| Crystal | Symmetry | Case | Method | Remark | Result |
|---|---|---|---|---|---|
| Pt4Rh | - | (110)-oriented film, thickness ≈ 9 Å, indexed as {210} in the underlying cubic cell, Pd substituted for the outermost Pt | PBEsol+DMFT | - | largest lasting magnetic moment of any d shell in the paramagnetic regime 0.254 μB; maximum short-time (τ = 0) d-shell moment 1.300 μB; quasiparticle mass enhancement factor m*/m_b 1.117 |
| L12 InNi3 | - | - | PBEsol+DMFT | - | largest lasting magnetic moment of any d shell in the paramagnetic regime 0.193 μB; maximum short-time (τ = 0) d-shell moment 0.998 μB; quasiparticle mass enhancement factor m*/m_b 1.857 |
| IrMnCrSi | F-43m, No. 216 | Sn on the Si site, 1-in-8 replacement | PBEsol+DMFT | - | largest lasting magnetic moment of any d shell in the paramagnetic regime 3.464 μB; maximum short-time (τ = 0) d-shell moment 3.648 μB |
| NiCu3 | P-6m2 | - | PBEsol+DMFT | - | largest lasting magnetic moment of any d shell in the paramagnetic regime 0.184 μB; maximum short-time (τ = 0) d-shell moment 0.997 μB; quasiparticle mass enhancement factor m*/m_b 1.577 |
| ZrCuI6 | C2, No. 5 | neutral I vacancy defect (next to 1 Zr), supercell size: 32 atoms | PBEsol+DMFT | - | largest lasting magnetic moment of any d shell in the paramagnetic regime 0.004 μB; maximum short-time (τ = 0) d-shell moment 0.118 μB |
| CrZnScO4 | Imma, No. 74 | - | PBEsol+DMFT | - | largest lasting magnetic moment of any d shell in the paramagnetic regime 2.909 μB; maximum short-time (τ = 0) d-shell moment 3.052 μB |
| InNiSb | F-43m | neutral Sb-on-Ni antisite, 24-atom cell | PBEsol+DMFT | - | largest lasting magnetic moment of any d shell in the paramagnetic regime 0.038 μB; maximum short-time (τ = 0) d-shell moment 0.936 μB |
| AlFe(001) slab | Imma, No. 74 | 4.1-Å-thick slab | PBEsol+DMFT | - | largest lasting magnetic moment of any d shell in the paramagnetic regime 1.909 μB; maximum short-time (τ = 0) d-shell moment 2.355 μB |
| Ni4BaO8 | R-3m, No. 166 | Br on the Ni site (site 2 of 2), 1-in-8 replacement | PBEsol+DMFT | - | largest lasting magnetic moment of any d shell in the paramagnetic regime 1.799 μB; maximum short-time (τ = 0) d-shell moment 1.857 μB |
| Pd8Fe2Sb | C2/m, No. 12 | - | PBEsol+DMFT | - | largest lasting magnetic moment of any d shell in the paramagnetic regime 2.957 μB; maximum short-time (τ = 0) d-shell moment 3.064 μB |
| B20 CoSi | P213 | Be substituting for Co, 1 in 16 | PBEsol+DMFT | - | largest lasting magnetic moment of any d shell in the paramagnetic regime 0.090 μB; maximum short-time (τ = 0) d-shell moment 1.316 μB |
| Cu2Pt2Co(11-20) slab | R3m, No. 160 | 4.0-Å-thick slab | PBEsol+DMFT | - | largest lasting magnetic moment of any d shell in the paramagnetic regime 1.724 μB; maximum short-time (τ = 0) d-shell moment 1.924 μB; quasiparticle mass enhancement factor m*/m_b 3.473 |
| NiFe5B6 | Amm2, No. 38 | Se on the B site (site 1 of 4), 1-in-18 replacement | PBEsol+DMFT | - | largest lasting magnetic moment of any d shell in the paramagnetic regime 0.575 μB; maximum short-time (τ = 0) d-shell moment 1.777 μB |
| CrB | Cmcm | - | PBEsol+DMFT | - | largest lasting magnetic moment of any d shell in the paramagnetic regime 0.221 μB; maximum short-time (τ = 0) d-shell moment 1.871 μB; quasiparticle mass enhancement factor m*/m_b 1.250 |
| Ga2Mo2C | P6_3/mmc, No. 194 | - | PBEsol+DMFT | - | largest lasting magnetic moment of any d shell in the paramagnetic regime 0.095 μB; maximum short-time (τ = 0) d-shell moment 1.744 μB |
| TaFeBa2O6 | Fm-3m, No. 225 | neutral Fe vacancy defect, supercell size: 40 atoms | PBEsol+DMFT | not the ground state | largest lasting magnetic moment of any d shell in the paramagnetic regime 4.064 μB; maximum short-time (τ = 0) d-shell moment 4.184 μB |